First-principles data

CsNdHgPo3 (space group Cmcm) was studied in r2SCAN+rVV10, where its shear modulus equals 12 GPa and its Young's modulus equals 30 GPa. Within r²SCAN, Fe<sub>5</sub>Co<sub>2</sub> (space group R-3m) is found to have a largest atomic moment of 3.00 μB, a magnetisation of 2.50 T, a size of the spin polarisation at Fermi level of 6 % and a lead of parallel spins over the best other order of 200 meV per magnetic atom. Within r²SCAN, LaTa<sub>2</sub>NbN<sub>6</sub> (space group Pnma) is found to have a magnetic moment of 0.00 μB per atom. Within r2SCAN+rVV10, Cu2MnHfS4 (space group Cc) is found to have a formation energy of -1.03 eV per atom.